DFT results

compound & space group & system & functional & result & lab value \\
\hline
orthorhombic TaMo$_{2}$Si$_{6}$ & C222 & - & DFT (r2SCAN) & density 7.311 g/cm³; mean distance to the nearest neighbour 2.543 Å; lattice constant a 4.677 Å; lattice constant b 8.046 Å; lattice constant c 6.534 Å; mean distance from the Mo site to its 10 nearest neighbours 2.640 Å & - \\
tetragonal Hg$_{4}$S$_{3}$Se & I4/mmm & - & DFT (r2SCAN) & density 9.355 g/cm³; mean distance to the nearest neighbour 2.748 Å; lattice constant a 5.596 Å; lattice constant c 11.08 Å; mean distance from the Hg site to its 6 nearest neighbours 2.789 Å & - \\
rhombohedral NbAl$_{5}$ & R$\bar{3}$c & - & DFT (r2SCAN) & density 3.927 g/cm³; mean distance to the nearest neighbour 2.738 Å; lattice constant a 5.012 Å; lattice constant c 26.57 Å; mean distance from the Nb site to its 12 nearest neighbours 2.828 Å & - \\
orthorhombic Ir$_{2}$B & Pnnm & - & DFT (PBEsol) & density 17.89 g/cm³; mean distance to the nearest neighbour 2.132 Å; lattice constant a 4.460 Å; lattice constant b 5.030 Å; lattice constant c 3.270 Å; mean distance from the Ir site to its 3 nearest neighbours 2.142 Å & - \\
α-Sn & - & uniaxial strain ε = -0.8% along [001] & DFT (r2SCAN) & density 5.581 g/cm³; mean distance to the nearest neighbour 2.841 Å; shortest distance from Sn to its first shell of neighbours 2.841 Å; longest distance from Sn to its first shell of neighbours 2.841 Å; mean transverse strain 0.261 % & unstrained Sn (α (gray), Fd-3m): density = 5.77 g/cm³ (293 K) \\
monoclinic LiPS & P2$_{1}$/m & - & r²SCAN+rVV10 & density 2.092 g/cm³; mean distance to the nearest neighbour 2.198 Å; lattice constant a 4.453 Å; lattice constant b 3.670 Å; lattice constant c 6.825 Å; β of the conventional cell 95.12 ° & - \\
tetragonal AsTaO$_{4}$ & I4$_{1}$/a & - & DFT (r2SCAN) & density 7.933 g/cm³; mean distance to the nearest neighbour 1.946 Å; lattice constant a 5.028 Å; lattice constant c 10.59 Å; mean distance from the As site to its 8 nearest neighbours 2.262 Å & - \\
tetragonal InAsO$_{4}$ & I4$_{1}$/a & - & DFT (PBEsol) & density 6.422 g/cm³; mean distance to the nearest neighbour 1.807 Å; lattice constant a 4.856 Å; lattice constant c 11.13 Å; mean distance from the In site to its 8 nearest neighbours 2.285 Å & - \\